When the Heusler MnCo2Si (110) surface [Fm-3m, #225] (t_film = 3.9 Å) is calculated with PBEsol, the work function φ is 4.73 eV. When the (100) surface of Ag2InN2I [I-4m2] (6.4 Å film) is calculated with PBEsol, the work function φ is 4.92 eV.